First-principles data

Task: estimate the ωB97X-D3(BJ) result for gaseous Cu(O2CH) (name: (formato)copper).
Answer: Cu–O interatomic distance (central atom to ligand) 2.084 angstrom and bond angle ∠(O–Cu–O) 64 °

Task: estimate the ωB97X-D3(BJ) result for the transition state of the gas-phase silylation Cu(dmap)2 + SiH4 → Cu(SiH3)(dmap) + Hdmap (doublet path; Hdmap: 1-dimethylamino-2-propanol, dmap: 1-dimethylamino-2-propoxide).
Answer: breaking Cu–O bond length 2.02 angstrom, bond order (Mayer) of the Cu–O bond undergoing cleavage 0.91, breaking H–Si bond length 1.96 angstrom, bond order (Mayer) of the H–Si bond undergoing cleavage 0.56, forming Cu–Si bond length 3.08 angstrom and Mayer bond order of the incipient Cu···Si bond 0.14